Computed values

1. the gas-phase ligand exchange Pt(MeCp)(CH3)3 + Al(CH3)3 → Pt(CH3)4 + Al(MeCp)(CH3)2: PW6B95-D3(BJ)//ωB97X-D3(BJ) (remark: not checked against measurements; DFT didn't confirm the whole path) TS enthalpy at 298 K relative to separated reactants (singlet pathway, step 1 of 2) 40.8 kJ/mol
2. homogeneous gas reaction in which Rh(CH2CHCH2)(CO)2 and Si2H6 swap ligands to yield RhH(CO)2 and CH2CHCH2SiH2SiH3: PBE0-D3(BJ)//ωB97X-D3(BJ) (remark: not checked against measurements; a lower saddle may exist) TS enthalpy at 298 K relative to separated reactants (singlet pathway, step 2 of 2) 40.6 kJ/mol
3. gas-phase oxygen atom transfer reaction VOCl3 + CO → VCl3 + CO2: PBE0-D3(BJ)//ωB97X-D3(BJ) (remark: the same calculation in ωB97M-V missed its lab check on activation energies; spin-contaminated; part of the path wasn't followed, so the barrier may be higher) H(TS) − ΣH(isolated reactants) at 298 K for the singlet path 121.7 kJ/mol
4. gas-phase reaction NbI5 + N2H4 → Nb(NH2NH)I4 + HI: ωB97M-V//ωB97X-D3(BJ) (remark: this method missed its lab check on activation energies) TS enthalpy at 298 K relative to separated reactants (singlet pathway, step 1 of 2) -58.3 kJ/mol
5. addition channel of the gas-phase MoO2I2 + BH3 reaction leading to MoH(O)(BH2O)I2: ωB97M-V//ωB97X-D3(BJ) (remark: not checked against measurements; one step's saddle wasn't found in DFT) TS enthalpy at 298 K relative to separated reactants (singlet pathway, step 2 of 2) -68.7 kJ/mol
6. gas-phase ligand exchange Ni(CH2CHCH2)Cp + AlCl3 → Ni(CH2CHCH2)Cl + AlCpCl2: PBE0-D3(BJ)//ωB97X-D3(BJ) (remark: not checked against measurements) TS enthalpy at 298 K relative to separated reactants (singlet pathway, step 1 of 2) -41.7 kJ/mol
7. the gas-phase ligand exchange MoH2Cp2 + Zn(C2H5)2 → MoH(C2H5)Cp2 + ZnH(C2H5): PBE0-D3(BJ)//ωB97X-D3(BJ) (remark: not checked against measurements; part of the path wasn't followed, so the barrier may be higher) H(TS) − ΣH(isolated reactants) at 298 K for the singlet path 148.6 kJ/mol
8. gas-phase oxidative addition of HI to Mo(CO)5 to form MoHI(CO)5: PW6B95-D3(BJ)//ωB97X-D3(BJ) (remark: the same calculation in ωB97M-V missed its lab check on activation energies; part of the path wasn't followed, so the barrier may be higher; one step's saddle wasn't found in DFT) TS enthalpy at 298 K relative to separated reactants (singlet pathway, step 2 of 2) -65.5 kJ/mol
9. the gas-phase silylation Rh(acac)(cod) + Si2H6 → Rh(SiH3)(cod) + SiH3OC(CH3)(CHC(CH3)(O)), acac: acetylacetonate, cod: 1,5-cyclooctadiene: ωB97M-V//ωB97X-D3(BJ) (remark: not checked against measurements; a far lower saddle may exist) TS enthalpy at 298 K relative to separated reactants (singlet pathway, step 1 of 2) 42.3 kJ/mol
10. gas-phase ligand exchange Cu(Me-amd) + SiH3N(CH3)2 → Cu(N(CH3)2) + SiH3N(C(CH3)(NCH3))(CH3), Me-amd: N,N'-dimethylacetamidinate: r2SCAN-D4//ωB97X-D3(BJ) (remark: not checked against measurements) TS enthalpy at 298 K relative to separated reactants (singlet pathway, step 1 of 2) -100.5 kJ/mol
11. the gas-phase silylation Rh(EtCp)(chd) + SiH4 → Rh(SiH3)(chd) + EtCpH, EtCpH: 1-ethylcyclopentadiene, chd: 1,3-cyclohexadiene: PW6B95-D3(BJ)//ωB97X-D3(BJ) (remark: not checked against measurements; part of the path wasn't followed, so the barrier may be higher) TS enthalpy at 298 K relative to separated reactants (singlet pathway, step 1 of 2) 129.3 kJ/mol
12. gas-phase oxygen transfer CoCp(CO) + N2O → CoOCp(CO) + N2: r2SCAN-D4//ωB97X-D3(BJ) (remark: the same calculation in ωB97M-V missed its lab check on activation energies; part of the path wasn't followed, so the barrier may be higher) enthalpy of the activated complex at 298 K relative to the separated-reactant asymptote (triplet route, elementary step 2 of 2) 12.9 kJ/mol